[HSE06] YCuW2O8 (space group P-1, No. 2): calculated E_g (direct) = 2.58 eV, calculated band gap with SOC = 2.35 eV, calculated E_g^dir (with SOC) = 2.55 eV
[r²SCAN+U] CaNiF4 (space group C2/c, No. 15): calculated E_g (direct) = 5.29 eV
[HSE06] Tl4WF7 (space group C2/m, No. 12): calculated E_g (direct) = 1.81 eV
[HSE06] stronadelphite (Sr5(PO4)3F): calculated E_g (direct) = 7.15 eV, calculated band gap with SOC = 7.13 eV
[HSE06] K4ReO4 (space group C2/m): calculated E_g (direct) = 1.66 eV
[HSE06] CsLiReCl6 (space group P312): calculated E_g (direct) = 3.15 eV
[HSE06] Li2BaBe4O6 (space group P4/ncc): calculated E_g (direct) = 7.02 eV, calculated band gap with SOC = 6.90 eV [measured: band gap 3.8 eV (undoped)]
[HSE06] C5H4NI (space group Fdd2, No. 43): calculated E_g (direct) = 4.61 eV, calculated band gap with SOC = 4.49 eV, calculated E_g^dir (with SOC) = 4.49 eV
[r²SCAN+rVV10] C16H15NO2 (space group P1, No. 1): calculated E_g (direct) = 2.94 eV
[r2SCAN] Zn3GeF8 (space group Cm, No. 8): calculated E_g (direct) = 5.03 eV
[HSE06] C2H2CdIN3S (space group Pbcn, No. 60): calculated E_g (direct) = 4.46 eV, calculated band gap with SOC = 4.35 eV, calculated E_g^dir (with SOC) = 4.35 eV
[HSE06] Na4CaH6 (space group Cmcm, No. 63): calculated E_g (direct) = 4.34 eV, calculated band gap with SOC = 4.14 eV
[HSE06] BaGd2PtO5 (space group P4/mbm, No. 127): calculated E_g (direct) = 4.04 eV, calculated band gap with SOC = 3.77 eV
[HSE06] CsNpVO6 (space group Imma, No. 74): calculated E_g (direct) = 1.97 eV
[HSE06] Rb2AgNbS4 (space group Fddd, No. 70): calculated E_g (direct) = 3.15 eV, calculated band gap with SOC = 3.13 eV
[HSE06] CoCmO3 (space group R-3c): calculated E_g (direct) = 2.67 eV, calculated band gap with SOC = 2.13 eV
[GW (G₀W₀@r²SCAN)] AgMg2InSe4 (space group I-42m, No. 121): calculated E_g (direct) = 2.63 eV, quasiparticle residue at the top of the valence band = 0.77, quasiparticle residue at the bottom of the conduction band = 0.80, calculated band gap with SOC = 2.55 eV, calculated E_g^dir (with SOC) = 2.55 eV
[HSE06] RaSr2OsO6(O2) (space group P2/m): calculated E_g (direct) = 1.29 eV, calculated band gap with SOC = 1.10 eV, calculated E_g^dir (with SOC) = 1.21 eV
[HSE06] Th2PON (space group P3m1, No. 156): calculated E_g (direct) = 2.18 eV, calculated band gap with SOC = 1.89 eV, calculated E_g^dir (with SOC) = 2.12 eV
[r²SCAN+rVV10] C9H15N5O3 (space group P-1, No. 2): calculated E_g (direct) = 1.72 eV
[HSE06] Rb2Zn2SnTe4 (space group C2/m): calculated E_g (direct) = 1.38 eV, calculated band gap with SOC = 0.96 eV, calculated E_g^dir (with SOC) = 1.34 eV
[HSE06] Rb2Li2TeSe (space group P4mm, No. 99): calculated E_g (direct) = 3.19 eV, calculated band gap with SOC = 2.91 eV, calculated E_g^dir (with SOC) = 2.96 eV
[HSE06] chekhovichite (Bi2Te2O5(TeO3)2): calculated E_g (direct) = 4.14 eV, calculated band gap with SOC = 3.76 eV, calculated E_g^dir (with SOC) = 3.76 eV
[HSE06] K2ScSi4O10F (space group I4/m): calculated E_g (direct) = 6.63 eV, calculated band gap with SOC = 6.56 eV